DFT results

Formula & Space group & Case & Theory & Result \\
\hline
Sn5Ge4Si & Imm2 & - & GGA-PBEsol & N(E) within ~0.2 eV of E$_{F}$ 0.095 states/eV per atom; isotropic shear modulus μ (Hill approximation) 28.04 GPa; Young's modulus (Voigt–Reuss–Hill average) 71.51 GPa; ν$_{H}$ 0.275; Vickers hardness H$_{V}$ from an empirical formula 4.234 GPa; longitudinal sound velocity v$_{l}$ (polycrystalline) 4.100 km s⁻¹ \\
IrCuAl4 & I422 & - & DFT-LDA & N(E) within ~0.2 eV of E$_{F}$ 0.376 states/eV per atom \\
CuNbAl$_{2}$ & P4/mmm & - & GGA-PBEsol & N(E) within ~0.2 eV of E$_{F}$ 0.279 states/eV per atom; ⟨v$_{F}$⟩ 5.745 10⁵ m/s; isotropic shear modulus μ (Hill approximation) 91.89 GPa; Young's modulus (Voigt–Reuss–Hill average) 228.2 GPa; single-crystal elastic constant C11 248.5 GPa; single-crystal elastic constant C12 97.89 GPa \\
Ag$_{2}$SnTe$_{3}$ & Imm2 & - & GGA-PBEsol & N(E) within ~0.2 eV of E$_{F}$ 0.156 states/eV per atom; isotropic shear modulus μ (Hill approximation) 12.96 GPa; Young's modulus (Voigt–Reuss–Hill average) 35.51 GPa; ν$_{H}$ 0.370; longitudinal sound velocity v$_{l}$ (polycrystalline) 3.201 km s⁻¹; v$_{t}$ (polycrystal) 1.454 km s⁻¹ \\
Ta$_{2}$Si$_{3}$Ge$_{5}$ & R3m & - & GGA-PBEsol & N(E) within ~0.2 eV of E$_{F}$ 0.569 states/eV per atom \\
V$_{5}$Co & P4/mmm & - & r2SCAN meta-GGA & N(E) within ~0.2 eV of E$_{F}$ 1.048 states/eV per atom \\
CsCl-type ruthenium monosilicide & - & under +1.12% shear between [110] and [001] & AM05 & N(E) within ~0.2 eV of E$_{F}$ 0.110 states/eV per atom; E(ε) − E(0) 0.443 meV/atom; shear stress 1.072 GPa \\
Ag3Si & Pmm2 & - & GGA-PBEsol & N(E) within ~0.2 eV of E$_{F}$ 0.296 states/eV per atom; ⟨v$_{F}$⟩ 9.292 10⁵ m/s; isotropic shear modulus μ (Hill approximation) 21.34 GPa; Young's modulus (Voigt–Reuss–Hill average) 60.37 GPa; ν$_{H}$ 0.415; longitudinal sound velocity v$_{l}$ (polycrystalline) 4.029 km s⁻¹ \\
Na$_{2}$Cu$_{2}$HfTe$_{4}$ & C2/m & - & BEEF-vdW & N(E) within ~0.2 eV of E$_{F}$ 0.109 states/eV per atom \\
Heusler FeCo$_{2}$Ge & Fm$\bar{3}$m & under uniaxial strain of +2.4% in the [110] direction & HSE06 hybrid DFT & N(E) within ~0.2 eV of E$_{F}$ 0.119 states/eV per atom; spin polarization near the Fermi level 99.19 %; largest single-site spin moment (m$_{max}$) 3.315 μ_B; E(ε) − E(0) 5.386 meV/atom; σ$_{uniaxial}$ (tensile > 0) 6.200 GPa \\
Ir$_{3}$Cu & Pmmm & - & optB88-vdW & N(E) within ~0.2 eV of E$_{F}$ 0.939 states/eV per atom; ⟨v$_{F}$⟩ 3.928 10⁵ m/s; direction-averaged Drude plasma frequency 6.252 eV; ρ × λ (directional average) 6.550 10⁻¹⁶ Ω m² \\
Ta2W & I4/mmm & - & WC & N(E) within ~0.2 eV of E$_{F}$ 0.940 states/eV per atom; ⟨v$_{F}$⟩ 5.262 10⁵ m/s \\
TiCu2Al & Fm-3m & - & SCAN & N(E) within ~0.2 eV of E$_{F}$ 0.388 states/eV per atom; ⟨v$_{F}$⟩ 5.488 10⁵ m/s \\
Ti2N & P-3m1 & +1.2% shear strain between [11-20] and [1-100] & r2SCAN+rVV10 & N(E) within ~0.2 eV of E$_{F}$ 0.945 states/eV per atom; ⟨v$_{F}$⟩ 2.346 10⁵ m/s; E(ε) − E(0) 0.870 meV/atom; shear stress 1.921 GPa \\
Rh2ZnAl & Fm-3m & - & DFT-LDA & N(E) within ~0.2 eV of E$_{F}$ 0.265 states/eV per atom; ⟨v$_{F}$⟩ 8.138 10⁵ m/s \\
AuZn$_{2}$Al$_{6}$ & P$\bar{6}$2m & - & HISS & N(E) within ~0.2 eV of E$_{F}$ 0.214 states/eV per atom \\
AuMg$_{2}$GaO$_{4}$ & I$\bar{4}$2m & - & DFT-LDA & N(E) within ~0.2 eV of E$_{F}$ 0.147 states/eV per atom \\
HfGe & Fm-3m & - & r2SCAN meta-GGA & N(E) within ~0.2 eV of E$_{F}$ 0.219 states/eV per atom; ⟨v$_{F}$⟩ 5.699 10⁵ m/s; direction-averaged Drude plasma frequency 3.309 eV; ρ × λ (directional average) 28.51 10⁻¹⁶ Ω m² \\
CaZnSn & P6$_{3}$/mmc & keeping the BaZnSn lattice & r2SCAN+SOC & N(E) within ~0.2 eV of E$_{F}$ 0.290 states/eV per atom \\
Ni$_{2}$LaSrN$_{2}$ & P$\bar{4}$m2, no. 115 & - & TPSS & N(E) within ~0.2 eV of E$_{F}$ 0.511 states/eV per atom; spin polarization near the Fermi level 4.64 %; largest single-site spin moment (m$_{max}$) 0.218 μ_B \\
SrPt$_{2}$ZnCd & I$\bar{4}$m2 & - & PBEsol+SOC & N(E) within ~0.2 eV of E$_{F}$ 0.409 states/eV per atom \\
Ga$_{3}$Al$_{5}$ & Cmmm & - & WC & N(E) within ~0.2 eV of E$_{F}$ 0.400 states/eV per atom \\
BaCu$_{2}$Al & R$\bar{3}$m & under uniaxial strain of +2.25% in the [0001] direction & GGA-PBEsol & N(E) within ~0.2 eV of E$_{F}$ 0.510 states/eV per atom; ⟨v$_{F}$⟩ 5.743 10⁵ m/s; E(ε) − E(0) 2.290 meV/atom; σ$_{uniaxial}$ (tensile > 0) 1.611 GPa \\
ZrTa$_{2}$TiSi$_{2}$ & Cm & - & HSE06 hybrid DFT & N(E) within ~0.2 eV of E$_{F}$ 0.469 states/eV per atom \\
Sr$_{2}$Ru$_{4}$Ge$_{2}$AsP & Amm2 & biaxially strained by -2% in the (100) plane & MGGAC & N(E) within ~0.2 eV of E$_{F}$ 0.430 states/eV per atom \\
NiPdAg$_{4}$ & Pmmm & - & GGA-PBEsol & N(E) within ~0.2 eV of E$_{F}$ 0.488 states/eV per atom; isotropic shear modulus μ (Hill approximation) 43.99 GPa; Young's modulus (Voigt–Reuss–Hill average) 119.9 GPa; ν$_{H}$ 0.363; longitudinal sound velocity v$_{l}$ (polycrystalline) 4.335 km s⁻¹; v$_{t}$ (polycrystal) 2.012 km s⁻¹ \\
WMo8 & I4/mmm & - & GGA-PBEsol & N(E) within ~0.2 eV of E$_{F}$ 0.607 states/eV per atom; isotropic shear modulus μ (Hill approximation) 130.9 GPa; Young's modulus (Voigt–Reuss–Hill average) 340.7 GPa; single-crystal elastic constant C11 504.9 GPa; single-crystal elastic constant C12 172.1 GPa; single-crystal elastic constant C13 178.0 GPa \\
BaRuAs & P4/nmm & biaxially strained by +2% in the (001) plane & LDA+SOC & N(E) within ~0.2 eV of E$_{F}$ 0.678 states/eV per atom \\
Hf2CrAuC & P4/mmm & at 4 GPa & HSE06 hybrid DFT & N(E) within ~0.2 eV of E$_{F}$ 0.372 states/eV per atom \\
VIrGa & I4mm & - & HSE06 hybrid DFT & N(E) within ~0.2 eV of E$_{F}$ 0.496 states/eV per atom; ⟨v$_{F}$⟩ 4.590 10⁵ m/s \\
Al$_{2}$N & R$\bar{3}$m & - & r2SCAN+D3(BJ) & N(E) within ~0.2 eV of E$_{F}$ 0.160 states/eV per atom \\
Zr$_{3}$S$_{4}$Te$_{2}$ & P$\bar{3}$m1 & under an applied pressure of 3 GPa & LDA+SOC & N(E) within ~0.2 eV of E$_{F}$ 0.275 states/eV per atom \\